Compound  Symmetry  Case  Functional  Remark  Magnetic moment [μB per atom]
Zr<sub>3</sub>CoNi<sub>2</sub>Zn<sub>3</sub>  P-62m  -  r²SCAN  -  0.06
ScSbCr<sub>2</sub>O<sub>6</sub>  R3  -  optB86b-vdW  not the ground state  0.60
VSnS<sub>2</sub>Te<sub>2</sub>  P3m1  -  HISS  -  0.22
manganese(II) telluride (MnTe)  P6<sub>3</sub>mc  at the lattice parameters of CdTe  GGA-PBEsol  -  2.50
half-Heusler ErPdBi  -  -  HSE03  -  1.00
Fe<sub>2</sub>Bi<sub>2</sub>O<sub>7</sub>  C2/m  -  HSE06  -  0.84
LaMnCoGe2  I-4m2  -  r2SCAN+rVV10  -  1.01
1T-vanadium(IV) selenide  P-3m1  +1.6% biaxial (0001) strain at constant perpendicular cell length  r2SCAN+D3(BJ)+SOC  -  0.36